Simulation summary

Compound; Case; Functional; Remark; Result
Si vacancy near the interface of Al2O3 on the (0001) face of 4H-SiC; 5.9 Å into the 4H-SiC from interface 1, the Si face, (0001), of 4H-SiC against Al2O3, at a site bonded to 4 C; HSE; "one site in one model; the defect moves or rebonds away from this site"; "net magnetic moment (spin only) in charge state +1 1 μB; closest C–C distance across the vacancy at charge +1 1.57 Å; maximum on-site spin moment from Hirshfeld partitioning, on C, charge state +1 0.52 μB"
germanium vacancy close to the interface between SiO2 and Si0.5Ge0.5(001) strained to the Si lattice constant; 9.1 Å into the Si0.5Ge0.5 from interface 2, at a site bonded to 2 Ge + 2 Si; HSE; one site in one model; "net magnetic moment (spin only) in charge state -1 1 μB; shortest Si-Ge distance across the vacancy in charge state -1 3.03 Å; maximum on-site spin moment from Hirshfeld partitioning, on Si, charge state -1 0.25 μB"
O vacancy near the interface of ZrO2/SiO2 on the Si(001) substrate; 1.7 Å into the amorphous SiO2 from interface 3, the second interface of SiO2 with ZrO2, at a site bonded to 2 Si; HSE; one site in one model; "net magnetic moment (spin only) in charge state +2 0.00 μB; closest Si–Si distance across the vacancy at charge +2 3.96 Å"
Ga vacancy near the Al2SiO5/GaN(0001) interface; 4.1 Å into the GaN from interface 2, the N face, (000-1), of GaN against Al2SiO5, at a site bonded to 4 N; HSE; "one site in one model; the defect moves or rebonds away from this site"; "net magnetic moment (spin only) in charge state +2 1 μB; closest N–N distance across the vacancy at charge +2 1.43 Å; maximum on-site spin moment from Hirshfeld partitioning, on N, charge state +2 0.58 μB"
N on Si's site near the interface of pseudomorphic Si0.75Ge0.25 on Si(001); 3.1 Å into the Si0.75Ge0.25 from interface 1, at a site bonded to 4 Si; HSE; one site in one model; "net magnetic moment (spin only) in charge state -1 0.00 μB; shortest bond distance from the N atom, to a neighbouring Si, charge state -1 1.810 Å; IAO charge on the nitrogen atom (q = -1) -0.99 e"
N on O's site near the interface of amorphous SiO2 on amorphous InGaZnO4; 3.0 Å into the amorphous InGaZnO4 from interface 1, at a site bonded to 1 Ga + 1 In + 2 Zn; HSE; one site in one model; "net magnetic moment (spin only) in charge state +4 1 μB; shortest bond distance from the N atom, to a neighbouring O, charge state +4 1.309 Å; IAO charge on the nitrogen atom (q = +4) 0.13 e; maximum on-site spin moment from Hirshfeld partitioning, on N, charge state +4 0.62 μB"
interstitial O near the SiO2/Si0.75Ge0.25(001) interface, with Si0.75Ge0.25 strained to match Si; 1.7 Å into the Si0.75Ge0.25 from interface 1, bonded to 3 Si at charge +2, bonded to 2 Si at charge 0; HSE; one site in one model; "net magnetic moment (spin only) in charge state +2 0.00 μB; shortest bond distance from the O atom, to a neighbouring Si, charge state +2 1.681 Å; IAO charge on the oxygen atom (q = +2) -0.82 e"
one O2 molecule on free-standing graphene with a six-atom hole (one ring) whose 6 rim atoms each carry one H; at the transition state for passing through; RPBE-D3(0) on r2SCAN+rVV10 geometries; -; total magnetic moment 1.8 μB
W on Hf's site beside a vacancy of S in free-standing monolayer 1T-HfS2; -; HSE; such sites, shapes and spins missed their lab check; "net spin magnetic moment (q = -2) 0.0 μB; shortest W–S interatomic distance at charge -2 2.38 Å; Bader charge on W (q = -2) 0.99 e"
an As dangling bond (backed by one As, one Ga and one In) with Se in place of the As near the interface of Al2O3 on As-terminated In0.5Ga0.5As(001); 1.3 Å into the In0.5Ga0.5As from interface 2, the lower As-terminated (001) face of In0.5Ga0.5As against Al2O3; HSE; one site in one model; "net magnetic moment (spin only) in charge state -1 1 μB; shortest bond distance from the Se atom, to a neighbouring Ga, charge state -1 2.445 Å; IAO charge on the selenium atom (q = -1) -0.28 e; maximum on-site spin moment from Hirshfeld partitioning, on As, charge state -1 0.56 μB"
sulfur vacancy with an added chlorine atom near the interface of amorphous HfO2 deposited on monolayer WS2; 1.5 Å into the monolayer WS2 from interface 1; HSE06+D3(BJ); "one site in one model; its depth differs with its charge"; "net magnetic moment (spin only) in charge state -3 0.00 μB; shortest bond distance from the Cl atom, to a neighbouring Hf, charge state -3 2.467 Å; IAO charge on the chlorine atom (q = -3) -0.47 e"
interstitial C near the interface of SiO2 on 4H-SiC(1-100); 0.9 Å into the 4H-SiC from interface 1, bonded to 3 C at charge +2, bonded to 3 C + 1 Si at charge -2; HSE; "one site in one model; the defect moves or rebonds away from this site"; "net magnetic moment (spin only) in charge state -2 0.00 μB; distance from the C atom to its nearest bonded neighbour, C, charge state -2 1.534 Å; IAO charge on the carbon atom (q = -2) -0.25 e"